Computed values

DFT-PBEsol predicts that TiCu2Ni2 (I4/mmm) (on the lattice of TiCu2Al2) has an average DOS within approximately ±0.2 eV of the Fermi level of 1.296 states/eV per atom, a spin polarization near the Fermi level of -27.61 % and a maximum local spin moment of 0.592 μ_B.
DFT-r2SCAN predicts that Ag2Ga2LaSr (P-3m1) (uniaxially strained by +2.4% along [11-20], zero transverse strain) has an average DOS within approximately ±0.2 eV of the Fermi level of 0.866 states/eV per atom.
r2SCAN+SOC gives Ag2CuAl (P4mm) an average DOS within approximately ±0.2 eV of the Fermi level of 0.239 states/eV per atom and an average electron speed at the Fermi level of 9.816 10⁵ m/s.
DFT-HSE06 gives AgAlScSn (Pmmm) an average DOS within approximately ±0.2 eV of the Fermi level of 0.264 states/eV per atom, an average electron speed at the Fermi level of 9.049 10⁵ m/s, a Hill shear modulus of 45.32 GPa, a Young's modulus (Voigt–Reuss–Hill average) of 115.0 GPa, a VRH Poisson's ratio of 0.269 and a longitudinal sound speed in the polycrystalline material of 4.752 km s⁻¹.
DFT (LDA) gives CoMn2Zn (P4mm) (P = 10 GPa) an average DOS within approximately ±0.2 eV of the Fermi level of 1.120 states/eV per atom, an average electron speed at the Fermi level of 1.415 10⁵ m/s, a spin polarization near the Fermi level of 33.07 % and a maximum local spin moment of 2.535 μ_B.
DFT-PBEsol gives GeMgV (P4/nmm) (P = 4 GPa) an average DOS within approximately ±0.2 eV of the Fermi level of 0.507 states/eV per atom.
DFT-HSE06 predicts that AgMoRu2 (P4/mmm) has an average DOS within approximately ±0.2 eV of the Fermi level of 0.966 states/eV per atom and an average electron speed at the Fermi level of 4.686 10⁵ m/s.
DFT (LDA) gives OsY3Zn2 (P4/mmm) an average DOS within approximately ±0.2 eV of the Fermi level of 0.824 states/eV per atom.